DFT results

Crystal, Case, Method, Remark, Molecular adsorption energy (negative if bound) [eV]
"methylated amorphous SiO2 (a model of SiOCH), with 2.8 Si-CH3 and 1.4 OH per nm²", "tris(acetylacetonato)ruthenium adsorbed on a full inhibitor layer of acetic acid (bound by AcOH + OH* → C2H3O2* + H2O; 0.7 per nm²), 1.45 nm² cell", rev-vdW-DF2//r2SCAN+rVV10, not checked against measurements; crowded by its periodic images; one patch of a glass that a learned potential made; the slab may have a lower form, -0.97
amorphous HfO2 with 6.7 OH per nm², "tetrakis(tert-butoxo)hafnium adsorbed on a full inhibitor layer of butylphosphonic acid (bound by BuPO3H2 + OH* → PC4H10O3* + H2O; 3.3 per nm²), 1.19 nm² cell", optB88-vdW//r2SCAN+rVV10, not checked against measurements; crowded by its periodic images; one patch of a glass that a learned potential made, -1.40
bare TiN(100), "tricarbonyl(trimethylenemethane)ruthenium adsorbed on a full inhibitor layer of ethanol (bound by EtOH → C2H5O* + ½ H2; 6.7 per nm²), 1.78 nm² cell", rev-vdW-DF2//r2SCAN+rVV10, not checked against measurements; its electronic state is in doubt, -0.35
pristine Cu(111), "tricarbonyl(trimethylenemethane)ruthenium adsorbed on a full inhibitor layer of methanesulfonic acid (bound by MeSO3H → CH3SO3* + ½ H2; 5.4 per nm²), less one molecule per cell,, 1.48 nm² supercell", optB88-vdW//r2SCAN+rVV10, not checked against measurements; the reference layer relaxed to a lower form, -0.75
a-Al₂O₃ surface covered with fluorine at 7.2 atoms/nm², "MoO2Cl2 adsorbed on a full inhibitor layer of aniline (bound by aniline → aniline*; 0.9 per nm²), 1.11 nm² supercell", ωB97M-V//r2SCAN+rVV10, not checked against measurements; includes a rearrangement of the surface; one patch of a glass that a learned potential made; the slab has a lower form, -0.95
pristine Pt(111), "tetrakis(dimethylamido)hafnium adsorbed, 1.07 nm² supercell", rev-vdW-DF2//r2SCAN+rVV10, this method missed its lab check on desorption; its electronic state is in doubt, -3.48
amorphous TiO2 with 4.1 OH per nm², "TiCl4 adsorbed on a full inhibitor layer of bis(dimethylamino)dimethylsilane (bound by SiMe2(NMe2)2 + H* → SiC4H12N* + C2H7N; 2.0 per nm²), 1.46 nm² cell", r2SCAN+rVV10, not checked against measurements; one patch of a glass that a learned potential made, -0.58
pristine Ru(101̄0), "HfCl4 adsorbed, 0.92 nm² supercell", r2SCAN+rVV10, r2SCAN+rVV10's magnetism here may be an artefact, -4.35
amorphous Si3N4 with 4.3 NH2 and 4.3 NH per nm², "N,N-dimethylaniline adsorbed, 1.16 nm² cell", r2SCAN+rVV10, not checked against measurements; one patch of a glass that a learned potential made; the reference surface relaxed to a lower form; the slab has a lower form, -0.80
(2×1)-reconstructed Si(100) with each dimer capped by one NH₂ and one H (NH₂ groups all on the same side of the row), "butanethiol adsorbed, 1.18 nm² supercell", HSE06-D3(BJ)//r2SCAN+rVV10, not checked against measurements, -0.61
pristine Mo(110), "Mo(CO)6 adsorbed on a full inhibitor layer of butanethiol (bound by BuSH → C4H9S* + ½ H2; 5.9 per nm²), less one molecule per cell,, 1.54 nm² supercell", r2SCAN+rVV10, not checked against measurements, -0.51
hydroxylated m-ZrO₂(1̄11) with 4.5 × 10¹⁴ bridging OH/cm², "MoOF4 adsorbed, 1.33 nm² supercell", HSE06-D3(BJ)//r2SCAN+rVV10, not checked against measurements; includes a rearrangement of the surface, -3.17
pristine W(110), "TaCl5 adsorbed on a full inhibitor layer of (dimethylamino)trimethylsilane (bound by SiMe3(NMe2) → SiC5H14N* + ½ H2; 2.0 per nm²), less one molecule per cell,, 1.48 nm² supercell", r2SCAN+rVV10, not checked against measurements, -5.15
amorphous Ta2O5 with 4.7 OH per nm², "tetrakis(dimethylamido)hafnium adsorbed on a full inhibitor layer of butanethiol (bound by BuSH + OH* → C4H9S* + H2O; 3.1 per nm²), less one molecule per cell,, 1.27 nm² cell", HSE06-D3(BJ)//r2SCAN+rVV10, not checked against measurements; one patch of a glass that a learned potential made; the slab has a lower form, -1.65
"Si0.5Ge0.5(100), with OH on each dimer's Si and H on its Ge, on alternate sides of the row", "(dimethylamino)trimethylsilane adsorbed, 1.22 nm² supercell", r2SCAN+rVV10, not checked against measurements; one random arrangement of the alloy, -0.86
"Cu native-oxide surrogate, Cu₂O(100) with 5.6 bridging OH per square nanometer", "bis(ethylcyclopentadienyl)ruthenium adsorbed on a full inhibitor layer of (dimethylamino)trimethylsilane (bound by SiMe3(NMe2) + H* → SiC3H9* + C2H7N; 2.8 per nm²), 1.43 nm² supercell", optB88-vdW//r2SCAN+rVV10, not checked against measurements, -0.91